DFT results

tetragonal LaAlO (space group #129) (+1% biaxial strain in the (001) plane) was studied in LDA, where its calculated band gap equals 0.00 eV. Within HSE12s, monoclinic VNi₂S₆ (space group #12) is found to have a calculated band gap of 0.00 eV. Within PBEsol, trigonal ordered Mg₀.₂₅Zn₀.₇₅S₀.₆₂₅Se₀.₃₇₅ (space group #156) is found to have a calculated band gap of 1.44 eV. Within vdW-DF-C09, monoclinic Sn₂CdO₃ (space group #11) (on the lattice of Sn2ZnO3) is found to have a calculated band gap of 0.00 eV. Within MS0, trigonal PbGe₃C₂ (space group #156) (-0.75% biaxial strain in the (11-20) plane) is found to have a calculated band gap of 0.00 eV. MgCd4Te5 (space group R3m) was studied in vdW-DF-C09, where its calculated band gap equals 0.86 eV. tetragonal SrCoHgGa₂ (space group #123) was studied in PBEsol, where its calculated band gap equals 0.00 eV. Within HSE06+D3(BJ), orthorhombic GeCl₂F₂ (space group #43) is found to have a calculated band gap of 6.17 eV. orthorhombic Ge₅MgSe₄Te₂ (space group #25) was studied in LDA, where its calculated band gap equals 0.00 eV. monoclinic BaKBiTe₃ (space group #11) (on the lattice of BaAgBiTe3) was studied in PBEsol, where its calculated band gap equals 0.44 eV. Cd2Hg4S3Se3 (space group Cm) was studied in HSE06, where its calculated band gap equals 0.58 eV. cubic RhPdIn₂ (space group #225) was studied in HISS, where its calculated band gap equals 0.00 eV. MgTaRuIr (space group F-43m) was studied in r²SCAN (remark: doubtful: the gap is so narrow that the bands may be crossed or inverted), where its calculated band gap equals 0.10 eV. Within LDA, In3GaAl4SbAs7 (space group Pm) (+1.2% biaxial strain in the (100) plane) is found to have a calculated band gap of 0.00 eV. Within vdW-DF3-opt2, Pt2In3 (space group P-3m1) (-4.5% uniaxial strain along [0001], other dimensions held) is found to have a calculated band gap of 0.00 eV. Within optB88-vdW, orthorhombic LaInHgS₃ (space group #63) is found to have a calculated band gap of 0.84 eV. Within B3LYP, TiPtS2Se2 (space group P-3m1) is found to have a calculated band gap of 0.70 eV. rhombohedral Fe₄CoSi₂ (space group #166) was studied in PBEsol, where its calculated band gap equals 0.00 eV. In experiments on unstrained Al2Cu (Al2Cu type, I4/mcm), the band gap is 0 eV (a metal, no gap). θ-Al₂Cu (-2.25% uniaxial strain along [100], other dimensions held) was studied in HSE06, where its calculated band gap equals 0.00 eV. Within RS-DDH, orthorhombic Li₂MgI₄ (space group #65) is found to have a calculated band gap of 5.08 eV. tetragonal TiV₃Mn₈ (space group #115) was studied in PBEsol+DMFT, where its calculated band gap equals 0.00 eV. Experiment gives unstrained TaSe2 (2H, P63/mmc) a band gap of 0 eV (a metal, no gap). orthorhombic TaSe₂ (space group #42) (-2% biaxial strain in the (010) plane) was studied in HSE06+D3(BJ), where its calculated band gap equals 0.00 eV. Within HSE06+D3(BJ), monoclinic C₆H₁₅N₃O₇ (space group #4) (at 0.5 GPa) is found to have a calculated band gap of 5.46 eV. rhombohedral Na₂PdBr₆ (space group #148) was studied in MN12-SX, where its calculated band gap equals 1.78 eV. Within HSE06+D3(BJ), C2H4N2S2 (space group P21/c) is found to have a calculated band gap of 3.09 eV. Within HSE12, rhombohedral Sn₂HfPbO₆ (space group #146) is found to have a calculated band gap of 1.97 eV. trigonal PtTl₂F₆ (space group #164) (+3% uniaxial strain along [1-100]) was studied in r²SCANh, where its calculated band gap equals 3.53 eV. Within TPSSh, GeAsSe (space group Pnna) (+4.5% uniaxial strain along [100], other dimensions held) is found to have a calculated band gap of 2.00 eV. tetragonal V₅RuGe₂ (space group #115) (-2.4% uniaxial strain along [100], other dimensions held) was studied in HSE06, where its calculated band gap equals 0.00 eV. Within PBEsol, defect chalcopyrite HgGa₂Te₄ (space group #82) is found to have a calculated band gap of 0.77 eV. Within PBEsol, orthorhombic ordered Sr₀.₅Ca₀.₅PdO₃ (space group #38) (-0.8% uniaxial strain along [010]) is found to have a calculated band gap of 0.61 eV. Within HSE06+D3, triclinic C₃H₇NO₂ (space group #2) is found to have a calculated band gap of 7.40 eV.